Relaxed structures from a DFT study of the reaction PH2* + H* → PH* + H2(g) (elimination from an adsorbed fragment; the group's H leaves with the other site's H) at a threefold atom at the trench's edge and the dimer atom that it bears (Ga-PH2 and As-H) on otherwise clean GaAs(001)-β2(2×4)

They can include metastable forms and reference structures, such as a clean host or a free molecule. Learned potentials proposed many of the starting structures, and made any amorphous part.

A slab (As56Ga44H27P), relaxed in r2SCAN+rVV10 with the first 56 atoms held:
128
Lattice="15.9741 0 0 0 15.9741 0 0 0 25" pbc="T T F"
H 0.833 0 6
H 3.16 0 6
H 7.154 0 6
H 8.82 0 6
H 11.147 0 6
H 15.141 0 6
H 3.16 3.994 6
H 4.827 3.994 6
H 7.154 3.994 6
H 11.147 3.994 6
H 12.814 3.994 6
H 15.141 3.994 6
H 0.833 7.987 6
H 3.16 7.987 6
H 7.154 7.987 6
H 8.82 7.987 6
H 11.147 7.987 6
H 15.141 7.987 6
H 3.16 11.981 6
H 4.827 11.981 6
H 7.154 11.981 6
H 11.147 11.981 6
H 12.814 11.981 6
H 15.141 11.981 6
As 1.997 0 6.994
As 5.99 0 6.994
As 9.984 0 6.994
As 13.977 0 6.994
As 1.997 3.994 6.994
As 5.99 3.994 6.994
As 9.984 3.994 6.994
As 13.977 3.994 6.994
As 1.997 7.987 6.994
As 5.99 7.987 6.994
As 9.984 7.987 6.994
As 13.977 7.987 6.994
As 1.997 11.981 6.994
As 5.99 11.981 6.994
As 9.984 11.981 6.994
As 13.977 11.981 6.994
Ga 1.997 1.997 8.406
Ga 5.99 1.997 8.406
Ga 9.984 1.997 8.406
Ga 13.977 1.997 8.406
Ga 1.997 5.99 8.406
Ga 5.99 5.99 8.406
Ga 9.984 5.99 8.406
Ga 13.977 5.99 8.406
Ga 1.997 9.984 8.406
Ga 5.99 9.984 8.406
Ga 9.984 9.984 8.406
Ga 13.977 9.984 8.406
Ga 1.997 13.977 8.406
Ga 5.99 13.977 8.406
Ga 9.984 13.977 8.406
Ga 13.977 13.977 8.406
As 4.013 2.006 9.806
As 11.974 1.962 9.758
As 0.047 2.078 9.76
As 8.005 2.087 9.808
As 8.003 5.905 9.802
As 4.014 5.979 9.81
As 4.013 10 9.805
As 8.006 10.046 9.811
As 11.974 9.951 9.757
As 0.048 10.06 9.76
As 8.004 13.896 9.806
As 4.015 13.968 9.811
As 12.047 5.989 9.914
As 15.954 5.952 9.899
As 15.958 13.941 9.896
As 12.048 13.978 9.9
Ga 8.06 0.005 11.067
Ga 4.064 7.992 11.146
Ga 8.078 7.963 11.086
Ga 4.076 0.001 11.158
Ga 12.334 0.071 11.223
Ga 15.78 0.106 11.159
Ga 12.302 8.073 11.242
Ga 15.766 8.09 11.165
Ga 12.17 3.872 11.293
Ga 4.09 3.99 11.283
Ga 12.211 11.878 11.26
Ga 15.914 11.909 11.344
Ga 4.098 11.983 11.289
Ga 8.054 11.972 11.34
Ga 15.898 3.92 11.353
Ga 8.07 4.007 11.358
As 1.94 8.006 12.449
As 6.08 7.997 12.45
As 10.141 7.954 12.433
As 10.151 15.97 12.415
As 1.949 0.014 12.451
As 6.09 0.002 12.461
As 14.076 0.723 12.816
As 14.027 3.264 12.824
As 2.082 3.987 12.761
As 6.06 3.972 12.83
As 10.074 3.99 12.764
As 14.066 8.727 12.823
As 14.036 11.268 12.811
As 2.087 11.984 12.759
As 6.066 11.986 12.839
As 10.092 11.983 12.764
Ga 2.683 1.851 13.824
Ga 9.495 1.851 13.796
Ga 2.634 6.141 13.801
Ga 2.672 9.847 13.816
Ga 9.513 9.839 13.78
Ga 2.67 14.134 13.805
Ga 9.468 14.126 13.797
Ga 5.941 6.166 14.032
Ga 6.082 1.783 14.112
Ga 10.184 6.119 14.065
Ga 6.055 9.79 14.086
Ga 6.078 14.185 14.1
As 8.06 6.828 15.197
P 12.168 6.121 15.287
As 4.137 1.246 15.615
As 8.044 1.255 15.603
As 4.095 6.734 15.602
As 4.127 9.245 15.61
As 8.036 9.283 15.586
As 4.129 14.712 15.602
As 8.031 14.718 15.609
H 11.797 7.261 16.056
H 11.659 5.207 16.253
H 8.036 6.383 16.64

A slab (As56Ga44H25P), relaxed in r2SCAN+rVV10 with the first 56 atoms held:
126
Lattice="15.9741 0 0 0 15.9741 0 0 0 25" pbc="T T F"
H 0.833 0 6
H 3.16 0 6
H 7.154 0 6
H 8.82 0 6
H 11.147 0 6
H 15.141 0 6
H 3.16 3.994 6
H 4.827 3.994 6
H 7.154 3.994 6
H 11.147 3.994 6
H 12.814 3.994 6
H 15.141 3.994 6
H 0.833 7.987 6
H 3.16 7.987 6
H 7.154 7.987 6
H 8.82 7.987 6
H 11.147 7.987 6
H 15.141 7.987 6
H 3.16 11.981 6
H 4.827 11.981 6
H 7.154 11.981 6
H 11.147 11.981 6
H 12.814 11.981 6
H 15.141 11.981 6
As 1.997 0 6.994
As 5.99 0 6.994
As 9.984 0 6.994
As 13.977 0 6.994
As 1.997 3.994 6.994
As 5.99 3.994 6.994
As 9.984 3.994 6.994
As 13.977 3.994 6.994
As 1.997 7.987 6.994
As 5.99 7.987 6.994
As 9.984 7.987 6.994
As 13.977 7.987 6.994
As 1.997 11.981 6.994
As 5.99 11.981 6.994
As 9.984 11.981 6.994
As 13.977 11.981 6.994
Ga 1.997 1.997 8.406
Ga 5.99 1.997 8.406
Ga 9.984 1.997 8.406
Ga 13.977 1.997 8.406
Ga 1.997 5.99 8.406
Ga 5.99 5.99 8.406
Ga 9.984 5.99 8.406
Ga 13.977 5.99 8.406
Ga 1.997 9.984 8.406
Ga 5.99 9.984 8.406
Ga 9.984 9.984 8.406
Ga 13.977 9.984 8.406
Ga 1.997 13.977 8.406
Ga 5.99 13.977 8.406
Ga 9.984 13.977 8.406
Ga 13.977 13.977 8.406
As 11.98 10.051 9.709
As 0.052 2.043 9.767
As 4.021 2.017 9.814
As 11.983 1.97 9.756
As 8.019 2.129 9.813
As 8.002 5.917 9.791
As 4.015 5.987 9.822
As 0.024 9.984 9.827
As 4.012 9.983 9.828
As 7.995 10.108 9.776
As 8.006 13.941 9.801
As 4.016 13.967 9.817
As 12.031 5.932 9.861
As 15.959 5.87 9.901
As 15.946 13.878 9.925
As 12.058 13.99 9.91
Ga 7.979 8.015 11
Ga 12.101 8.069 11.001
Ga 8.074 0.051 11.067
Ga 4.096 0.007 11.16
Ga 12.345 0.086 11.227
Ga 15.795 0.063 11.168
Ga 15.894 7.948 11.204
Ga 4.072 7.98 11.199
Ga 12.187 3.852 11.328
Ga 4.16 4.002 11.305
Ga 12.173 11.911 11.314
Ga 4.105 11.98 11.302
Ga 8.043 12.024 11.324
Ga 15.951 3.863 11.396
Ga 8.14 4.049 11.389
Ga 15.893 11.83 11.432
As 10.043 8.125 12.249
As 10.167 0.094 12.412
As 1.968 0.001 12.457
As 6.111 0.026 12.464
As 6.105 7.991 12.478
As 1.974 7.961 12.581
As 13.854 8.524 12.621
As 10.074 12.075 12.747
As 14.095 0.698 12.82
As 14.059 3.241 12.847
As 2.151 3.985 12.788
As 10.177 4.13 12.804
As 2.099 11.958 12.805
As 6.085 11.999 12.847
As 6.141 4.027 12.853
As 13.946 11.169 12.915
Ga 9.499 9.932 13.744
Ga 2.724 1.837 13.825
Ga 9.552 1.972 13.81
Ga 2.698 14.129 13.821
Ga 9.495 14.223 13.788
Ga 2.832 6.092 13.869
Ga 2.759 9.844 13.88
Ga 10.354 6.451 13.953
P 12.935 6.793 13.993
Ga 6.125 1.828 14.096
Ga 6.373 6.218 14.13
Ga 6.186 9.792 14.104
Ga 6.119 14.207 14.099
H 13.246 7.261 15.298
As 8.408 6.781 15.532
As 4.181 1.251 15.609
As 8.08 1.319 15.592
As 4.351 6.724 15.604
As 4.261 9.235 15.628
As 8.175 9.267 15.598
As 4.171 14.718 15.603
As 8.07 14.782 15.608

A slab (As56Ga44H25P), relaxed in r2SCAN+rVV10 with the first 56 atoms held:
126
Lattice="15.9741 0 0 0 15.9741 0 0 0 25" pbc="T T F"
H 0.833 0 6
H 3.16 0 6
H 7.154 0 6
H 8.82 0 6
H 11.147 0 6
H 15.141 0 6
H 3.16 3.994 6
H 4.827 3.994 6
H 7.154 3.994 6
H 11.147 3.994 6
H 12.814 3.994 6
H 15.141 3.994 6
H 0.833 7.987 6
H 3.16 7.987 6
H 7.154 7.987 6
H 8.82 7.987 6
H 11.147 7.987 6
H 15.141 7.987 6
H 3.16 11.981 6
H 4.827 11.981 6
H 7.154 11.981 6
H 11.147 11.981 6
H 12.814 11.981 6
H 15.141 11.981 6
As 1.997 0 6.994
As 5.99 0 6.994
As 9.984 0 6.994
As 13.977 0 6.994
As 1.997 3.994 6.994
As 5.99 3.994 6.994
As 9.984 3.994 6.994
As 13.977 3.994 6.994
As 1.997 7.987 6.994
As 5.99 7.987 6.994
As 9.984 7.987 6.994
As 13.977 7.987 6.994
As 1.997 11.981 6.994
As 5.99 11.981 6.994
As 9.984 11.981 6.994
As 13.977 11.981 6.994
Ga 1.997 1.997 8.406
Ga 5.99 1.997 8.406
Ga 9.984 1.997 8.406
Ga 13.977 1.997 8.406
Ga 1.997 5.99 8.406
Ga 5.99 5.99 8.406
Ga 9.984 5.99 8.406
Ga 13.977 5.99 8.406
Ga 1.997 9.984 8.406
Ga 5.99 9.984 8.406
Ga 9.984 9.984 8.406
Ga 13.977 9.984 8.406
Ga 1.997 13.977 8.406
Ga 5.99 13.977 8.406
Ga 9.984 13.977 8.406
Ga 13.977 13.977 8.406
As 11.975 1.947 9.754
As 4.017 2.019 9.813
As 0.048 2.076 9.759
As 8.003 2.073 9.802
As 8.003 5.91 9.803
As 4.019 5.988 9.816
As 11.966 9.938 9.768
As 4.014 9.999 9.81
As 0.046 10.063 9.76
As 8.006 10.058 9.806
As 8.004 13.894 9.805
As 4.013 13.98 9.806
As 12.043 5.993 9.914
As 15.956 5.951 9.897
As 15.956 13.938 9.898
As 12.048 13.972 9.902
Ga 8.05 7.98 11.076
Ga 8.056 15.971 11.071
Ga 4.079 0.011 11.158
Ga 12.338 0.064 11.232
Ga 15.789 0.104 11.161
Ga 4.085 7.995 11.167
Ga 15.776 8.091 11.161
Ga 12.213 3.871 11.25
Ga 15.928 3.921 11.349
Ga 4.115 4.005 11.297
Ga 8.047 3.992 11.336
Ga 12.291 8.06 11.27
Ga 12.199 11.871 11.268
Ga 4.089 11.994 11.276
Ga 8.051 11.976 11.345
Ga 15.915 11.908 11.352
As 1.946 8.002 12.446
As 10.151 15.947 12.416
As 1.953 0.018 12.453
As 6.091 0.017 12.467
As 6.099 8.027 12.482
As 10.087 7.956 12.479
As 10.089 3.914 12.71
As 14.081 0.735 12.817
As 14.039 3.273 12.806
As 2.098 3.994 12.762
As 14.072 8.72 12.823
As 14.031 11.258 12.815
As 2.087 11.984 12.763
As 6.048 12.011 12.821
As 10.087 11.956 12.767
As 6.089 4.012 12.858
Ga 9.491 1.81 13.814
Ga 2.691 1.858 13.821
Ga 2.685 6.147 13.792
Ga 2.669 9.842 13.819
Ga 9.438 9.841 13.842
Ga 2.674 14.134 13.805
Ga 9.469 14.096 13.796
Ga 9.928 6.019 13.92
Ga 6.096 1.804 14.111
Ga 6.134 6.227 14.102
Ga 6.041 9.848 14.104
Ga 6.077 14.193 14.097
As 8.045 1.238 15.618
As 4.144 1.258 15.61
As 4.141 6.732 15.582
As 4.113 9.239 15.612
As 4.131 14.724 15.599
As 8.032 14.7 15.605
As 7.956 9.52 15.677
As 7.689 7.074 15.967
P 9.959 6.469 16.145
H 9.659 5.133 16.542

A slab (As56Ga44H25P), relaxed in r2SCAN+rVV10 with the first 56 atoms held:
126
Lattice="15.9741 0 0 0 15.9741 0 0 0 25" pbc="T T F"
H 0.833 0 6
H 3.16 0 6
H 7.154 0 6
H 8.82 0 6
H 11.147 0 6
H 15.141 0 6
H 3.16 3.994 6
H 4.827 3.994 6
H 7.154 3.994 6
H 11.147 3.994 6
H 12.814 3.994 6
H 15.141 3.994 6
H 0.833 7.987 6
H 3.16 7.987 6
H 7.154 7.987 6
H 8.82 7.987 6
H 11.147 7.987 6
H 15.141 7.987 6
H 3.16 11.981 6
H 4.827 11.981 6
H 7.154 11.981 6
H 11.147 11.981 6
H 12.814 11.981 6
H 15.141 11.981 6
As 1.997 0 6.994
As 5.99 0 6.994
As 9.984 0 6.994
As 13.977 0 6.994
As 1.997 3.994 6.994
As 5.99 3.994 6.994
As 9.984 3.994 6.994
As 13.977 3.994 6.994
As 1.997 7.987 6.994
As 5.99 7.987 6.994
As 9.984 7.987 6.994
As 13.977 7.987 6.994
As 1.997 11.981 6.994
As 5.99 11.981 6.994
As 9.984 11.981 6.994
As 13.977 11.981 6.994
Ga 1.997 1.997 8.406
Ga 5.99 1.997 8.406
Ga 9.984 1.997 8.406
Ga 13.977 1.997 8.406
Ga 1.997 5.99 8.406
Ga 5.99 5.99 8.406
Ga 9.984 5.99 8.406
Ga 13.977 5.99 8.406
Ga 1.997 9.984 8.406
Ga 5.99 9.984 8.406
Ga 9.984 9.984 8.406
Ga 13.977 9.984 8.406
Ga 1.997 13.977 8.406
Ga 5.99 13.977 8.406
Ga 9.984 13.977 8.406
Ga 13.977 13.977 8.406
As 11.974 1.949 9.754
As 4.017 2.018 9.812
As 0.047 2.075 9.758
As 8.002 2.074 9.801
As 8.003 5.911 9.803
As 4.02 5.987 9.816
As 11.967 9.94 9.768
As 4.015 9.996 9.811
As 0.046 10.064 9.76
As 8.007 10.056 9.808
As 8.004 13.896 9.804
As 4.013 13.979 9.806
As 12.043 5.992 9.913
As 15.956 5.951 9.897
As 15.956 13.939 9.898
As 12.049 13.974 9.902
Ga 8.057 -0.002 11.072
Ga 8.051 7.978 11.08
Ga 4.079 0.01 11.158
Ga 12.336 0.065 11.232
Ga 15.788 0.105 11.162
Ga 4.09 7.992 11.169
Ga 15.779 8.09 11.159
Ga 12.203 3.872 11.255
Ga 15.923 3.92 11.349
Ga 4.112 4.004 11.297
Ga 8.046 3.993 11.334
Ga 12.297 8.06 11.265
Ga 12.201 11.873 11.267
Ga 4.089 11.993 11.276
Ga 8.051 11.978 11.344
Ga 15.916 11.908 11.352
As 1.948 8.002 12.444
As 10.151 15.957 12.418
As 1.953 0.017 12.452
As 6.09 0.015 12.466
As 6.104 8.019 12.489
As 10.098 7.966 12.479
As 10.079 3.931 12.711
As 14.08 0.735 12.817
As 14.035 3.273 12.807
As 2.094 3.992 12.76
As 14.075 8.719 12.821
As 14.032 11.258 12.814
As 2.088 11.983 12.763
As 6.048 12.011 12.82
As 10.089 11.966 12.763
As 6.086 4.005 12.855
Ga 9.491 1.823 13.815
Ga 2.69 1.856 13.821
Ga 2.679 6.144 13.789
Ga 2.672 9.841 13.819
Ga 9.439 9.853 13.832
Ga 2.675 14.134 13.804
Ga 9.47 14.105 13.796
Ga 9.942 6.04 13.931
Ga 6.096 1.8 14.113
Ga 6.128 6.211 14.105
Ga 6.044 9.848 14.103
Ga 6.077 14.192 14.097
As 8.045 1.241 15.618
As 4.143 1.257 15.611
As 4.137 6.726 15.58
As 4.117 9.234 15.611
As 4.131 14.723 15.599
As 8.032 14.703 15.605
As 7.966 9.51 15.664
As 7.679 7.059 15.972
P 9.867 6.166 16.205
H 10.48 7.45 16.244

A slab (As56Ga44H25P), relaxed in r2SCAN+rVV10 with the first 56 atoms held:
126
Lattice="15.9741 0 0 0 15.9741 0 0 0 25" pbc="T T F"
H 0.833 0 6
H 3.16 0 6
H 7.154 0 6
H 8.82 0 6
H 11.147 0 6
H 15.141 0 6
H 3.16 3.994 6
H 4.827 3.994 6
H 7.154 3.994 6
H 11.147 3.994 6
H 12.814 3.994 6
H 15.141 3.994 6
H 0.833 7.987 6
H 3.16 7.987 6
H 7.154 7.987 6
H 8.82 7.987 6
H 11.147 7.987 6
H 15.141 7.987 6
H 3.16 11.981 6
H 4.827 11.981 6
H 7.154 11.981 6
H 11.147 11.981 6
H 12.814 11.981 6
H 15.141 11.981 6
As 1.997 0 6.994
As 5.99 0 6.994
As 9.984 0 6.994
As 13.977 0 6.994
As 1.997 3.994 6.994
As 5.99 3.994 6.994
As 9.984 3.994 6.994
As 13.977 3.994 6.994
As 1.997 7.987 6.994
As 5.99 7.987 6.994
As 9.984 7.987 6.994
As 13.977 7.987 6.994
As 1.997 11.981 6.994
As 5.99 11.981 6.994
As 9.984 11.981 6.994
As 13.977 11.981 6.994
Ga 1.997 1.997 8.406
Ga 5.99 1.997 8.406
Ga 9.984 1.997 8.406
Ga 13.977 1.997 8.406
Ga 1.997 5.99 8.406
Ga 5.99 5.99 8.406
Ga 9.984 5.99 8.406
Ga 13.977 5.99 8.406
Ga 1.997 9.984 8.406
Ga 5.99 9.984 8.406
Ga 9.984 9.984 8.406
Ga 13.977 9.984 8.406
Ga 1.997 13.977 8.406
Ga 5.99 13.977 8.406
Ga 9.984 13.977 8.406
Ga 13.977 13.977 8.406
As 11.983 1.911 9.737
As 4.02 2.039 9.82
As 0.049 2.072 9.756
As 8.013 2.121 9.835
As 8.005 5.937 9.825
As 4.019 5.991 9.817
As 11.964 9.907 9.77
As 4.01 10.005 9.803
As 0.043 10.064 9.758
As 8.001 10.057 9.808
As 7.995 13.899 9.79
As 4.009 13.998 9.798
As 15.956 5.948 9.893
As 12.042 5.971 9.923
As 12.055 13.948 9.89
As 15.955 13.937 9.896
Ga 8.038 0.004 11.047
Ga 8.023 8.002 11.121
Ga 4.076 0.026 11.157
Ga 12.36 0.032 11.219
Ga 15.793 0.1 11.159
Ga 12.258 3.821 11.223
Ga 4.062 8.003 11.16
Ga 15.766 8.088 11.151
Ga 15.942 3.916 11.344
Ga 4.134 4.024 11.32
Ga 12.284 8.035 11.292
Ga 12.203 11.848 11.251
Ga 15.903 11.909 11.349
Ga 4.065 12.01 11.253
Ga 8.029 11.984 11.33
Ga 8.039 4.064 11.42
As 10.152 15.786 12.349
As 1.927 8.014 12.433
As 1.953 0.034 12.453
As 6.086 0.037 12.464
As 6.048 8.041 12.501
As 10.076 8.004 12.516
As 10.177 3.694 12.662
As 2.071 12.003 12.748
As 10.078 11.952 12.732
As 14.085 0.724 12.815
As 14.062 3.263 12.805
As 2.102 4.005 12.763
As 14.072 8.705 12.826
As 14.02 11.246 12.813
As 6.014 12.036 12.794
As 6.079 4.069 12.937
Ga 9.495 1.615 13.711
Ga 2.692 1.871 13.826
Ga 2.623 6.166 13.811
Ga 2.621 9.862 13.81
Ga 9.371 9.909 13.806
Ga 9.434 14.027 13.796
Ga 2.663 14.145 13.801
Ga 6.102 1.817 14.122
Ga 5.961 9.889 14.083
Ga 6.056 14.203 14.081
Ga 6.037 6.313 14.205
Ga 9.516 6.538 14.335
P 10.853 4.71 14.654
H 9.891 4.069 15.488
As 8.082 1.209 15.577
As 4.145 1.261 15.614
As 4.025 6.777 15.63
As 4.042 9.287 15.62
As 7.875 9.583 15.632
As 4.121 14.728 15.596
As 8.012 14.675 15.597
As 7.801 7.11 15.857
